Computed values

crystal  case  functional  remark  frequency of the lowest Γ-point optical mode (negative values denote imaginary frequencies) [1/cm]
MoPt2-type VNi$_2$  biaxially strained by -2.4% in the (001) plane, cell otherwise fixed  MEAM (force field)  doubtful: it relaxed to a cell whose proportions differ from the given one's by over 8%  229.6